Formula	Space group	System	Method	Remark	Result
beta-NbPd$_{3}$	-	r2SCAN structure, axes c < a < b	LAK + Boltzmann transport with a constant mean free path	the same calculation in r2SCAN missed its lab check; a component's sign depends on the scattering that is assumed; so anisotropic that a polycrystal's value can lie far from the mean	ordinary weak-field Hall coefficient at 295 K (negative if electron-like) (field along a) 3.11 ×10⁻¹⁰ m³/C; ordinary weak-field Hall coefficient at 295 K (negative if electron-like) (field along b) -2.63 ×10⁻¹⁰ m³/C; ordinary weak-field Hall coefficient at 295 K (negative if electron-like) (field along c) 4.52 ×10⁻¹⁰ m³/C; ordinary weak-field Hall coefficient at 295 K (negative if electron-like) (averaged over directions) 1.67 ×10⁻¹⁰ m³/C
a regular O atom near the interface of amorphous Al2O3 on amorphous In3GaZn2O8	-	2.0 Å into the amorphous Al2O3 from interface 1, total charge +1, reaction: O-H → H on another O, sought towards the channel's middle	HSE06 + transition-state theory with a kT/h prefactor	one path at one site in one model; not checked against measurements	log10 of the zero-point-corrected forward rate per second (at 125 °C) -8.7; log10 of the zero-point-corrected forward rate per second (at 400 °C) 0.4; log10 of the zero-point-corrected reverse rate per second (at 125 °C) 1.2; log10 of the zero-point-corrected reverse rate per second (at 400 °C) 6.2
clean GaAs (110) facet	-	reaction P (adatom) + As (top layer) → P (top layer) + As (adatom) (an adatom's exchange into the top layer), 1.35 nm² cell	RPBE//r2SCAN+rVV10	not checked against measurements	reaction energy -0.20 eV
bixbyite In$_{2}$O$_{3}$	Ia-3	In-site vacancy, charge +2, spin 3/2, on the In site with 6 O at a mean 2.19 Å, about C2 symmetry, nucleus: In with 5 O at 2.10 to 2.19 Å, 4.57 Å from the atom with the most spin, mean of 2 alike	hybrid DFT (HSE06)	a lower, rearranged state exists; the state is in doubt; the ground state is unsure	quadrupole coupling eQVzz/h of ¹¹⁵In 290 MHz; field-gradient asymmetry η 0.22; net spin on the atom (in its Voronoi cell) -0.001 electrons; net s spin on the atom (in its PAW sphere) -0.001 electrons; net p spin on the atom (in its PAW sphere) -0.001 electrons; net d spin on the atom (in its PAW sphere) 0.001 electrons
monoclinic MoO$_{2}$I$_{2}$	C2/c	-	rev-vdW-DF2	not checked against measurements; has imaginary modes	formation energy (from solid Mo and O₂ gas and I₂ gas) -1.37 eV per atom
loss of one H atom from adsorbed CHNH to the Ir(111) surface, leaving HCN* and H*	-	-	r2SCAN+rVV10//rev-vdW-DF2	the same calculation in rev-vdW-DF2 missed its lab check	activation barrier from the adsorbed reactant 1.40 eV
amorphous InGaZnO_x (In/Ga/Zn molar ratio 1/2/1)	-	Zn atom (bonded to 4 O; 2.35 Å from the defect) at interstitial H (charge +1; as a hydroxyl; nearest metals Zn at 2.4 Å, Ga at 2.4 Å, In at 2.4 Å, Ga at 2.8 Å and In at 2.8 Å)	DFT (r2SCAN)	not checked against measurements; a learned potential made the glass; without the cell's charged background, about 0.2 eV higher per unit of positive charge; with the core hole its sign may differ	initial-state Zn 1s binding-energy shift (relative to its element's mean in the defect-free film) 0.03 eV; initial-state Zn 1s binding-energy shift (relative to the same atom without the defect) 0.03 eV
am-Ga$_{2}$O$_{3}$	-	Ga atom (bonded to 5 O; 2.95 Å from the defect) at interstitial H (charge -1; as a hydroxyl; nearest metals Ga at 2.4 Å, Ga at 2.4 Å, Ga at 2.8 Å, Ga at 3.0 Å and Ga at 3.3 Å)	DFT (r2SCAN)	such values missed their lab check; a learned potential made the glass; metals trap two of the electrons, and in HSE06 such forms are almost never as stable as charge +1; includes a lasting rearrangement of the glass	quadrupole coupling C_Q of ⁷¹Ga 20.9 MHz; field-gradient asymmetry η 0.34